First-principles data

1. subsurface interstitial B under the Si/Ti-terminated C54-TiSi2(131) surface, axes a < b < c, 1.4 B atoms/nm², most stable site up to 2.15 Å deep: r2SCAN+rVV10 on rescaled rev-vdW-DF2 geometries (remark: the same calculation in rev-vdW-DF2 missed its lab check on pure metals) B absorption energy E_abs referenced to gas-phase BH3 − 3/2 H2 (negative values are exothermic) -1.15 eV, energy difference ΔE with respect to B at the surface adsorption site -0.35 eV
2. reaction ZrCp2Cl2* → ZrCp2Cl* + Cl* on Al-terminated D023-ZrAl3(110): harmonic transition-state theory on RPBE//rev-vdW-DF2 (remark: the barrier may be too low, as DFT didn't follow the whole path) log₁₀ of the forward rate constant k_f (s⁻¹) at 200 °C 2.8, log₁₀ of the forward rate constant k_f (s⁻¹) at 300 °C 4.4, log₁₀ of the forward rate constant k_f (s⁻¹) at 400 °C 5.5, log10 k_b (s⁻¹ per site, unit coverages) at 300 °C 1.8, log10 γ at 300 °C, γ = reaction probability per gas-surface collision -13.3
3. amorphous oxide of In and Ga in the atomic ratio 1:5, In atom (bonded to 6 O; 3.77 Å from the defect) at an O vacancy holding one H (charge -1; as H on metal; the missing O was bonded to 1 In and 2 Ga; nearest metals In at 1.8 Å, Ga at 2.0 Å, Ga at 2.2 Å, Ga at 3.3 Å and Ga at 3.5 Å): LAK on r2SCAN geometries (remark: such values missed their lab check, which had only other elements; a learned potential made the glass; metals trap two of the electrons, and in HSE06 such forms are almost never as stable as charge +1) quadrupole coupling constant C_Q of ¹¹⁵In -182 MHz
4. (110)-oriented SrTiO3/SrZrO3 perovskite superlattice, cation planes per layer: 1 and 3, stress: zero, space group: P21, axes: pseudocubic with a ≤ b: DFT-PBEsol (remark: not checked against measurements; the cell is polar, so this may be a frozen ferroelectric's response; omits the quantum motion that keeps real SrTiO3 non-polar) P_ion (formal charges) 7.9 μC/cm2
5. Ge–O bond cleavage in Ge(OH)3-OGe(OH)3 (a cluster model of GeO2) by OH⁻ in aqueous solution, etchant at 1 mol/L, no additional explicit waters, associative path: r2SCAN-D4/SMD//B3LYP-D4 (remark: this method missed its lab check; with so few waters the barrier may be far off) Δ‡G at 25 °C (greatest increase from the reactants or any preceding local minimum) 32.6 kJ mol⁻¹, log10 of the Eyring rate constant per bond (s⁻¹) at 25 °C and 1 M etchant 7.1
6. amorphous oxide of Ga and Zn in the atomic ratio 1:2, Zn atom (bonded to 4 O at 1.89 to 2.02 Å) (the lower in coupling of 2 such), pristine, quenched model 7: LAK on r2SCAN geometries (remark: such values missed their lab check; a learned potential made the glass) ⁶⁷Zn quadrupolar coupling constant C_Q -19.5 MHz
7. m-hafnium oxide, N-Sr pair (N_{O}–Sr_{Hf}), charge +2, spin 1/2, on the O site with 3 Hf at a mean 2.08 Å, about C1 symmetry, nucleus: O with 1 N at 1.34 Å, 2 Hf at 2.14 to 2.36 Å and 1 Sr at 2.37 Å, 1.34 Å from the atom with the most spin: PBEsol on HSE06 geometries a_iso(¹⁷O) -5.37 MHz, anisotropic part b of the ¹⁷O hyperfine interaction (A∥ = a_iso + 2b) -25.3 MHz, oxygen-17 quadrupole coupling constant (QCC) -11.0 MHz, spin density integrated over the atom's Voronoi cell 0.148 electrons
8. wurtzite GaN [P63mc], B on Ga's site next to Fe on Ga's site, charge +1, spin 3, about C1 symmetry, nucleus: Ga with 4 N at 1.95 to 1.96 Å, 3.23 Å from the atom with the most spin: hybrid DFT (HSE06) (remark: a state with opposed spins is lower; not HSE06's ground state) ⁶⁹Ga quadrupole coupling constant -2.73 MHz, quadrupole asymmetry parameter 0.23, spin density integrated over the atom's Voronoi cell 0.010 electrons, N_s↑ − N_s↓ in the atom's PAW sphere 0.002 electrons, PAW-sphere p spin population of the atom 0.005 electrons, N_d↑ − N_d↓ in the atom's PAW sphere 0.004 electrons
9. reaction Ru(EtCp)2* → Ru(EtCp)* + (EtCp)* on Al/Ru-terminated RuAl(110): RPBE//rev-vdW-DF2 (remark: this method puts whole depositions too far uphill) reaction energy with each species adsorbed separately -1.18 eV
10. the reaction HfCpCl3* → HfCpCl2* + Cl* on Si-terminated HfSi(210) (axes b < c < a): rev-vdW-DF2 TS Hf···Cl distance (bond cleavage) 3.20 Å, modulus of the imaginary harmonic frequency of the transition structure on a rigid slab 73 1/cm, q_ads(TS), net Bader charge -0.81 e, zero-point vibrational energy correction to the forward reaction barrier -0.03 eV
11. freestanding (-111)-oriented monoclinic Hf0.5Zr0.5O2 (P21/c) thin film with a thickness of 6 cation layers, Hf and Zr in alternate planes, bare, doped with 1 La for Hf and 1 F for O per 44 Å² cell, dopants in the outermost cation layer: one-shot HSE06 on r2SCAN+rVV10 orbitals and geometries (remark: not checked against measurements) ΔE_sol for host + hexagonal La2O3 + HF → La-doped host + monoclinic HfO2 + H2O -2.332 eV per La
12. InAs(110) (clean surface), etch step *InBr2 + HBr(g) → *InBr2-Br + H (on 1 Br) (HBr splitting its H-Br bond; once the site has reacted with 2 HBr), 1.57 nm² surface cell: r2SCAN+rVV10 (remark: its k-points omit Γ, so the gap may be too wide; the reference surface relaxed to a lower form; the site starts with other ligands than the equation's) energy of the highest occupied state of the initial slab, referenced to vacuum -5.90 eV, slab LUMO energy vs. vacuum before the reaction step -4.19 eV
13. CHCHCHCHCHCCHCH(ads) → CHCHCHCHCCHCH(ads) + CH(ads) on η2-phase CuAl(001), Al/Cu-terminated, Miller indices referred to axes b < c < a: harmonic transition-state theory on optB88-vdW//rev-vdW-DF2 (remark: the same calculation in rev-vdW-DF2 missed its lab check on barriers) log₁₀ of the forward rate constant k_f (s⁻¹) at 200 °C -4.5, log₁₀ of the forward rate constant k_f (s⁻¹) at 300 °C -1.5, log₁₀ of the forward rate constant k_f (s⁻¹) at 400 °C 0.6, log10 k_b (s⁻¹ per site, unit coverages) at 300 °C 1.7
14. hydrolytic Hf–N bond scission by H2O in aqueous solution (oxidised hafnium nitride surface modelled as a HfF3-NHHf(OH)3 cluster), hydrolysis pathway, in pure water, 3 extra water molecules treated explicitly: ωB97M-V/SMD//B3LYP-D4 (remark: this method missed its lab check; includes the metal's uptake of water; the metal may hold too few waters; forms with a further bridge, which can be much lower, were left out) electronic energy of the pre-reaction complex with respect to the separated reactants -274.6 kJ mol⁻¹, electronic activation energy ΔE‡ for breaking the Hf–N bond, referenced to infinitely separated reactants -202.3 kJ mol⁻¹, electronic energy of the post-reaction complex with respect to the separated reactants -301.0 kJ mol⁻¹
15. Tl-doped 4H-SiC (P6₃mc, 1.3×10²¹ cm⁻³, 2.78% of C sites substituted), periodically repeated neutral dopants, h site coordinated by 4 Si, r2SCAN lattice constants of the pristine host, site symmetry 3m, no SOC: TASK on r2SCAN geometries (remark: not checked against measurements; another form is close in energy, and other methods may prefer it; one dopant per cell can't show mixed charge states) number of delocalized host-band carriers per dopant atom 0.00
16. N on O's site near the interface of amorphous Al2O3 on amorphous InGaZn4O7, 0.3 Å into the amorphous Al2O3 from interface 1, at a site bonded to 1 Al + 1 Ga + 2 Zn, Fermi level at the VBM of amorphous InGaZn4O7, against N2 molecules and O2 molecules: hybrid DFT (HSE06) (remark: one site in one model; includes a wider rearrangement of the stack; not checked against measurements) formation energy (q = 0) 4.80 eV
17. Si–N bond cleavage in Si(CH3)(NH2)2-NHSiH3 (a cluster model of SiCN) by H2F3⁻ in aqueous solution, 3 added explicit waters, c(etchant) = 1 mol/L, along the associative path: r2SCAN-D4/SMD//B3LYP-D4 (remark: this method missed its lab check) free energy of adduct intermediate IM3 with respect to the isolated reactants at 25 °C -57.8 kJ mol⁻¹, relative Gibbs energy of intermediate 4 (adduct, 25 °C, separated reactants taken as zero) -35.8 kJ mol⁻¹, Gibbs free energy of TS5 (H transfer) relative to the separated reactants at 25 °C -37.1 kJ mol⁻¹, Gibbs free energy of the fifth intermediate (adduct) relative to the separated reactants at 25 °C -34.2 kJ mol⁻¹, Gibbs free energy of TS6 (Si-N bond cleavage) relative to the separated reactants at 25 °C -27.4 kJ mol⁻¹, ΔG of the product complex vs. separated reactants (25 °C) -79.0 kJ mol⁻¹
18. a-In–Ga–Zn–O with cation ratio In:Ga:Zn = 4:2:3, In atom (bonded to 5 O and 1 H; to 5 O without the defect; 2.18 Å from the defect) at an O vacancy holding one H (charge -1; as H on metal; the missing O was bonded to 2 In and 1 Ga; nearest metals In at 1.8 Å, In at 1.8 Å, Ga at 2.1 Å, In at 3.1 Å and Ga at 3.2 Å): DFT (r2SCAN) (remark: such values missed their lab check, which had only other elements; a learned potential made the glass; it may ionize in a larger cell; metals trap two of the electrons, and in HSE06 such forms are almost never as stable as charge +1) quadrupole coupling constant C_Q of ¹¹⁵In 163 MHz, η (EFG) 0.37
19. dissociation of adsorbed SiH4 into adsorbed SiH3 and H on the Cl-covered, Si-terminated TaSi2(10-12) surface (9.2 Cl nm⁻²), surface cell area 1.53 nm²: rev-vdW-DF2 (remark: the layer has a lower arrangement that the search missed; the surface itself rearranges; the layer rearranges into a higher form than its reference, and a lower one may exist; may include a further rebuilding of the surface; the layer is metastable) TS Si···H distance (bond cleavage) 2.03 Å, modulus of the imaginary harmonic frequency of the transition structure on a rigid slab 173 1/cm, q_ads(TS), net Bader charge -0.73 e, zero-point vibrational energy correction to the forward reaction barrier -0.04 eV
20. tetragonal SrTiO3 [I4/mcm], Pd on Ti's site, net spin 1 μB at charge -1 and 2 μB at charge -2: DD-r2SCAN (remark: depends on the cell's size; may include a distortion of the host itself; such values missed their lab check) free-to-bound emission linewidth at 0 K (hole capture in charge state -2) 0.54 eV
21. aqueous conversion of [Cd(C6H5O7)(OH)(H2O)]²⁻ (roughly trigonal bipyramidal, singlet, ligand bound by 1 alcohol OH and 2 carboxyl O, protonated at coordinated alcohol O) to [Cd(C6H5O7)(OH)]²⁻ (tetrahedral, singlet, ligand bound by 1 alcohol OH and 2 carboxyl O, protonated at coordinated alcohol O), balanced by liquid water; ligand, in any protonation state: citrate: LC-ωPBE-D3(BJ)/SMD//B3LYP-D4 with no outer waters (remark: not checked against measurements) standard Gibbs free energy change at 25 °C -7.0 kJ mol⁻¹
22. Al3Ir [P6_3/mmc, no. 194], unsupported (10-10) film with a thickness of 0.83 nm, made, 7-atomic-layer slab with two Al-terminated surfaces: PBEsol on rescaled r2SCAN geometries (remark: this method missed its lab check on elements' work functions) work function 4.20 eV
23. gaseous SiCl2(NH2)2, name: diaminodichlorosilane: binary-encounter-Bethe (BEB) theory on G0W0 levels//ωB97X-D3(BJ) (remark: not checked against measurements) electron-impact total ionization cross section (TICS) at 12 eV 0.305 Å², electron-impact total ionization cross section (TICS) at 15 eV 2.07 Å², electron-impact total ionization cross section (TICS) at 20 eV 5.50 Å², electron-impact total ionization cross section (TICS) at 30 eV 10.4 Å², electron-impact total ionization cross section (TICS) at 50 eV 14.3 Å², electron-impact total ionization cross section (TICS) at 70 eV 15.0 Å²
24. C [Fd-3m], Ge on C's site next to a vacancy of C, charge +1, spin 1/2, about C2h symmetry, nucleus: C with 4 C at 1.51 to 1.55 Å, 1.51 Å from the atom with the most spin, mean of 4 alike: PBEsol on HSE06 geometries A_iso(¹³C) -4.27 MHz, dipolar part of the ¹³C hyperfine interaction, (A∥ − A_iso)/2 1.68 MHz, spin density integrated over the atom's Voronoi cell 0.008 electrons
25. BAs [F-43m], in tension along [211], other stresses relaxed: DFT-PBEsol (remark: not checked against measurements) engineering strain at the peak of the tensile stress–strain curve 17.5 %
26. zinc-blende gallium arsenide, Pt at an interstitial site (Pt_{i}), charge +1, spin 1/2, about C1 symmetry, nucleus: As with 4 Ga at 2.46 to 2.54 Å and 1 Pt at 2.62 Å, 4.28 Å from the atom with the most spin: PBEsol on HSE06 geometries quadrupole coupling constant e²qQ/h of ⁷⁵As 59.8 MHz, spin density integrated over the atom's Voronoi cell 0.041 electrons
27. aqueous-phase reaction MoO2(OH)-OMoO2OH + H2C2O4 breaking the Mo-O bond (cluster model of MoO3), 3 additional explicit waters, etchant concentration 1 mol/L, via initial coordination of the entering group to the metal: ωB97M-V/SMD//B3LYP-D4 (remark: this method missed its lab check; no saddle was found, so a constrained structure stands in for it; includes the metal's uptake of water; the metal may hold too few waters; forms with a further bridge, which can be much lower, were left out) ΔE_el(TS2, Mo–O formation) vs. separated reactants -65.6 kJ mol⁻¹
28. amorphous InGaZnO4 surface model (OH coverage = 6.9 nm⁻²), band of the bend of OH bonded to two Zn (mixed with the bend of OH bonded to Ga and In; the lower in wavenumber of 2 such; one mode per cell) at the reacting site before the step O-H* + O-SiH2(NEt2)* → (O)2SiH2* + HNEt2 (earlier: SiH2(NEt2)2 binds at O-H and loses NEt2 as HNEt2), cell area 1.2 nm²: r2SCAN+rVV10 (remark: such values missed their lab check in r2SCAN+rVV10; one small patch, and a learned potential made the glass) band position (harmonic approximation) 702 1/cm, ν̃_harm with H replaced by ²H 516 1/cm
29. indium phosphide (InP) [F-43m, no. 216], ordered Cd-for-In substitution (1 per 8 In sites), F-43m In7CdP8 cell, zero net charge, (111)[11-2] shear deformation with all other strains free to relax: DFT (r2SCAN) Cd-P bond length (most elongated bond of this type) under a shear strain of 0% 2.546 Å, Cd-P bond length (most elongated bond of this type) under a shear strain of 1.4% 2.545 Å, Cd-P bond length (most elongated bond of this type) under a shear strain of 3.5% 2.545 Å, Cd-P bond length (most elongated bond of this type) under a shear strain of 7% 2.546 Å, Cd-P bond length (most elongated bond of this type) under a shear strain of 10.5% 2.550 Å, Cd-P bond length (most elongated bond of this type) under a shear strain of 14% 2.557 Å
30. O/Ir(111) at θ = 1/4 ML, fcc hollow sites, (2×2), band of the C-C stretch of CH bonded to two C and Ir (mixed with the bend of CH bonded to two C and Ir; the lower in wavenumber of 2 such; one mode per cell) at the reacting site after the step RuCp2 → Ru(C5H5)* + C5H5*, cell area 1.0 nm²: DFT-PBEsol (remark: not checked against measurements; the product may have lower forms) IR band intensity per simulation cell (electric field along the surface normal) 0.1 km/mol
31. Mo(110)/wz-Al0.67Sc0.33N(0001)/Mo(110) heterostructure under short-circuit conditions, 8 cation planes thick, ordered alloy with zigzag chains of the rarer cation, bcc Mo strained to fit the film, abrupt single-domain model, with 1/3 N added for each outermost cation at its top interface, at the bottom electrode: r2SCAN+rVV10 (remark: this method missed its lab check; an electrode reconstructed; includes any change in the interface's bonding) change in electron Schottky barrier height on polarization reversal (P away from minus toward the electrode) -0.38 eV, effective screening length of the metal–ferroelectric interface -0.015 Å
32. interstitial W in amorphous GeS2, q = +2 e, Fermi level in mid-gap, arithmetic mean over the global-minimum sites of the cells: DD-PBE0 on r2SCAN geometries (remark: not checked against measurements; a learned potential made the glass; the guest binds to a flaw of the glass in some cells) solution energy relative to an isolated W atom -7.04 eV